First-principles data

[MACE-MPA-0 (machine-learned potential)] Mg2SO (Cmmm): alloy formation enthalpy from the P42/mnm parent compounds MgS and MgO = 98.38 meV/atom